gaseous Mo(NtBu)H2, name: (tert-butylimido)dihydridomolybdenum by ωB97M-V without VV10//ωB97X-D3(BJ) (remark: not checked against measurements) => isotropic static electronic polarizability 16.4 Å³
gaseous TiF4(OH2), name: aquatetrafluorotitanium by ωB97M-V without VV10//ωB97X-D3(BJ) => permanent electric dipole moment 4.30 D